DFT results

rubidium cadmium scandium bromide (RbCd2ScBr8) in C2/m, #12 was studied in r²SCAN+rVV10, where its heat of formation equals -1.44 eV per atom. Cs2Cd2Te2Se in C2/m, #12 was studied in r²SCAN+rVV10, where its heat of formation equals -0.98 eV per atom. Within r²SCAN+U, SrLa2Mn2O7 in I4/mmm is found to have a heat of formation of -3.02 eV per atom. Within r2SCAN, Ac2Au4ZnSi3 in P-4m2 is found to have a heat of formation of -0.66 eV per atom.